Calculated properties

MACE-MPA-0+D3(BJ) (machine-learned potential) gives WMo3S8 (No. 25) (-1.5% biaxial strain parallel to (010)) an energy relative to the unstrained cell of 9.472 meV/atom and a mean in-plane stress, positive in tension of -5.863 GPa.
SevenNet-0 (machine-learned potential) predicts that K4AgAuBi2 (No. 12) (+1% biaxial strain parallel to (100)) has an energy relative to the unstrained cell of 0.485 meV/atom and a mean in-plane stress, positive in tension of 0.209 GPa.
SevenNet-0 (machine-learned potential) predicts that La2NiZnSb4 (No. 115) ((110)-plane biaxial strain: -2.4%, cell clamped out of plane) has an energy relative to the unstrained cell of 12.87 meV/atom and a mean in-plane stress, positive in tension of -3.624 GPa.
r²SCAN gives lanarkite (Pb2SO5) (+1% biaxial strain parallel to (001)) an energy relative to the unstrained cell of 0.646 meV/atom and a mean in-plane stress, positive in tension of 0.930 GPa.